Gd1 La1 O2 Te1 (I4mm) | HSE06 | theoretical direct gap Eg^dir 2.59 eV | theoretical energy gap including spin-orbit interaction 2.26 eV
Ge1 In1 Mg2 (P21/m) | r²SCAN | shear modulus G 22.5 GPa | tensile modulus 58.7 GPa | ν 0.31 | mass per unit volume 4.57 g/cm³ | bulk modulus (K) 49.8 GPa | universal anisotropic index 0.70